DFT results

| Formula | Case | Functional | Remark | BE(C 1s) relative to E_vac of the surface prior to adsorption (single-line experimental calibration) [eV] |
|---|---|---|---|---|
| hydroxylated α-cristobalite SiO2(101) (single silanols, 4.9 OH/nm²) | C atom (in C5H7NiO2; bonded to O and 2 C; one of 2 alike) of the adsorbed product of the step O-H* + Ni(acac)2 → O-Ni(acac)* + Hacac, adsorbate coverage of 0.61 per nm² | PBEsol ΔSCF on r²SCAN+rVV10 geometries | its lab check passed, but had no case like this; the product may have lower forms | 292.50 |
| (-111)-oriented monoclinic HfO2 after surface hydroxylation (2.3 × 10¹⁴ terminal and 2.3 × 10¹⁴ bridging OH groups/cm²) | C atom (bonded to 3 H and Al) of intact adsorbed AlHMe2, adsorbate coverage of 0.76 per nm² | PBEsol ΔSCF on r²SCAN+rVV10 geometries | its lab check passed, but had no case like this; a bond of the surface opens | 287.87 |